Crystal & Space group & System & Method & Remark & Result \\
\hline
one lithium atom on an unsupported 1T-ZrS₂ monolayer with two sulfur vacancies, one on each side, at the closest possible distance & - & at the site where it adsorbs & r2SCAN+rVV10 & - & atoms-in-molecules (AIM) charge on Li 0.91 e; nearest-neighbour Li–S distance 2.36 Å; nearest-neighbour Li–Zr distance 3.31 Å \\
a-SiO₂ with a surface OH coverage of 4.1 per nm² & - & reaction O-H* + Ru(PhEt)(Et-chd) → O-Ru(PhEt)(Et-chd·H)* (Ru(PhEt)(Et-chd) = (1-ethyl-1,4-cyclohexadiene)(ethylbenzene)ruthenium) at a full inhibitor layer of (dimethylamino)trimethylsilane (bound by SiMe3(NMe2) + H* → SiC3H9* + C2H7N; 2.8 per nm²), less one molecule per cell,, surface cell area 1.45 nm² & HSE06-D3(BJ)//r2SCAN+rVV10 & not checked against measurements; one patch of a glass that a learned potential made; the slab has a lower form & energy change of reaction from isolated reactants to adsorbed products -0.01 eV \\
fluorinated monoclinic ZrO2(-111), with 18.0 F per nm² & - & reaction Zr* + 4 F* + 4 SiCl4(g) → Zr vacancy + ZrCl4(g) + 4 SiFCl3(g) at a top Zr atom (originally bonded to already come out onto the surface, 6.4 Å from its site, and has 6 F), in a rebuilt form of the surface, 1.33 nm² cell & HSE06-D3(BJ)//r2SCAN+rVV10 & r2SCAN+rVV10 missed its lab check on which materials etch; the surface has many rebuilt forms, and lower ones may exist; the surface is metastable, as it has a lower form & energy change of the overall reaction per etched atom 1.28 eV \\
Mn at the Σ5 (310)[001] symmetric tilt grain boundary in bcc Mo & - & substituting for Mo, 1.27 solute atoms per nm² & PBEsol & the functionals differ on the solute's moment & Mn impurity moment 2.14 μ_B \\
Ru(0001) with no preadsorbed species & - & band of the rock of CH3 bonded to N (the highest in wavenumber of 3 such; one mode per cell) at the reacting site before the step NMe2* + H* → HNMe2 (earlier: HNMe2 dissociates at a bond to H), 1.0 nm² surface cell & PBEsol & not checked against measurements & out-of-plane IR intensity per cell 3.2 km/mol \\
Cl-covered Si(001)-2×1, strained by +1.5% in its plane & - & reaction H2(g) + Cl* → H* + HCl(g) (exchange with a surface group; the two bonds swap partners) at a surface Si atom, 2.44 nm² cell & ωB97M-V//r2SCAN+rVV10 with a CCSD(T) cluster correction & not checked against measurements & E_a (relative to the adsorbed state) 2.10 eV; relative energy of the transition state (zero = separated reactants) 2.06 eV; reverse barrier from the adsorbed products 1.48 eV \\
bilayer of WSSe (Se-W-S from the bottom) on MoSSe (Se-Mo-S from the bottom) in AbA AbA stacking & - & registry given bottom first, anions in caps, strained to a shared lattice constant a & optB86b-vdW & not checked against measurements & electrostatic potential of the top vacuum region relative to the bottom one -1397.9 mV \\
ferroelectric SrBi₂Ta₂O₉ & - & point defect Ga_Bi & r2SCAN with HSE06 band edges & a charge may not be stable; a lower state may be missing; the host's gap is unsure & charge-state transition level (0/-2) referenced to the VBM 3.58 eV; charge-state transition level (0/-2) under the CBM 0.19 eV \\
amorphous In-Zn mixed oxide with a molar In-to-Zn ratio of 1:3 & - & O atom (bonded to 4 Zn; 3.62 Å from the defect) at interstitial H (charge +1; as a hydroxyl; nearest metals Zn at 2.4 Å, Zn at 2.5 Å, Zn at 2.5 Å, Zn at 2.5 Å and In at 2.6 Å) & r²SCAN & not checked against measurements; a learned potential made the glass; without the cell's charged background, about 0.2 eV higher per unit of positive charge; with the core hole its sign may differ & initial-state ΔBE(O 1s) vs. the O mean in the defect-free film 0.15 eV; O 1s BE shift (initial state only, same atom, defective minus pristine) -0.03 eV \\
a-Ga₂O₃ & - & Ga atom (neighbours O at 1.85, 1.87 and 1.87 Å; nearest metal Ga at 2.66 Å; 1.19 Å from the defect) with the most spin in its sphere at an O vacancy holding one H (charge 0; as H on metal; the missing O was bonded to 3 Ga; nearest metals Ga at 1.2 Å, Ga at 1.8 Å, Ga at 2.5 Å, Ga at 3.1 Å and Ga at 3.2 Å) & r²SCAN & not checked against measurements; a learned potential made the glass; this method's Ga and In couplings were 30 to 70% too small in two measured radicals; the isotropic part lacks core polarization; this form is never the stable one in HSE06 & isotropic hyperfine parameter for ⁶⁹Ga 2298 MHz; smallest-magnitude principal value of the ⁶⁹Ga hyperfine tensor 2216 MHz; ⁶⁹Ga hyperfine tensor eigenvalue of second-largest magnitude 2218 MHz; principal ⁶⁹Ga HFCC (largest in magnitude) 2460 MHz \\
isolated neutral Li–In atom pair & - & lowest-energy spin-unrestricted solution found & scalar-relativistic r2SCAN & - & net unpaired electron count at an internuclear distance of 2.4 Å 2 \\
tetragonal LaSi₂ & I4₁/amd, tetragonal & 0.2 atomic percent excess lanthanum & PBEsol + dilute-defect thermodynamics & the same calculation in r2SCAN missed its lab check on diffusion in compounds & c-axis effective activation energy for diffusion mediated by Si vacancies at 300 °C, E_f + E_m 0.35 eV; Q_eff ∥ c (300 °C, La antisite-vacancy pair, formation + migration) 3.12 eV \\
rutile TiO2 with 2 Al for Ti and 1 O vacancy in 16 formula units & - & lowest arrangement found, (001) film at -1% biaxial strain, space group Cm, the ideal rutile cell's axes a ≤ b & PBEsol & the same calculation in PBEsol on the r2SCAN+rVV10 structure missed its lab check; the rutile cell can't hold a distortion that may lower it & clamped-ion permittivity ε_∞,a 6.26; ion-clamped dielectric constant along b 6.26; high-frequency relative permittivity parallel to the c axis 7.62 \\
surface step Si₃H₈* + Cl* ⟶ SiH₃SiH₂SiH₂* + HCl* on Mo₃Si(110) terminated by Si & - & - & RPBE//rev-vdW-DF2 & not checked against measurements; an adsorbate has partly split & reaction energy at infinite separation of the adsorbed species 0.67 eV \\
4H-SiC:Sb (P63mc, [Sb] = 3.0×10²¹ cm⁻³, 6.25% of Si sites) & - & neutral dopants periodically arranged on quasi-cubic sites (4 C neighbors, symmetry 3m), undoped lattice constants from r2SCAN, SOC omitted & HSE06 on r2SCAN geometries & not checked against measurements; another form is close in energy, and other methods may prefer it & Fermi level relative to the conduction band minimum of the undoped host at the same electron concentration with a jellium background 0.561 eV \\
m-ZrO₂ (001) slab in vacuum (P21/c, 6 cation layers) & - & double-sided HCl adsorption, 2 per side per 27 Å² cell & HSE06 on r2SCAN+rVV10 geometries & not checked against measurements; sensitive to the arrangement of H & magnitude of the vacuum-level step across the film 0.01 eV; shift in bulk-based ionization potential from the bare-slab value (averaged over both surfaces) 1.41 eV \\